Simulation summary

With rev-vdW-DF2, we obtain for substitutional Co on the Ru site (site 2 of 2) in Ru₂Si (space group No. 62) (1 out of 16) (remark: doubtful: it includes the strain energy of another functional's geometry) a substitution energy of -0.05 eV.
With r²SCAN, we obtain for Ni₂SeTe₂ (001) (space group No. 2) (slab thickness = 5.0 Å) an avg. NN distance r_NN of 2.428 Å, a film thickness measured between the outermost atomic centers of 3.570 Å and a minimum distance between any two atoms of 2.314 Å.
Calculations on the (001) surface of Sc4ZrN4 (space group I4/m) (8.9 Å film) with HISS (remark: doubtful: it includes the strain energy of another functional's geometry) yield a surface energy σ of 1.39 J/m².
Calculations on an atomically thin sheet of Ta₃Te₂ (space group No. 139) (2 layers thick) with rVV10 yield an energy of cleavage of 0.58 J/m².
With rVV10, we obtain for NbMo3SSe7 (space group P3m1) a DOS within ~0.4 eV of E_F of 0.233 states/eV per atom.
Calculations on Ge₂LaLi (001) (space group No. 62) (slab thickness = 21.5 Å) with GGA-PBEsol yield a DOS within ~0.2 eV of E_F of 0.289 states/eV per atom.
Calculations on Ag₂I₄Te (100) (space group No. 87) (slab thickness = 12.0 Å) with r2SCAN+rVV10 yield an IP of 6.27 eV.
With HSE, we obtain for the (100) surface of CoGe (space group Pnma) (13.4 Å film) a spin polarisation of the electronic states near the Fermi level of 20.55 % and a maximum local spin moment of 1.855 μB.
With GGA-PBEsol, we obtain for SbSiV (100) (space group No. 129) (slab thickness = 3.5 Å) a work function of 4.42 eV.
Calculations on Ag₃Pt₂ (space group No. 10) with SOGGA yield a DOS within ~0.4 eV of E_F of 0.516 states/eV per atom.
Calculations on Pb₂SSnTe₂ (112̄0) (space group No. 156) (slab thickness = 11.0 Å) with LDA yield a conduction band minimum below the vacuum level of 4.21 eV.
With r²SCAN, we obtain for substitutional Cl on the O site (site 2 of 4) in Ba₃O₉Ta₂Zr (space group No. 123) (1 out of 18) a substitution energy of 4.85 eV.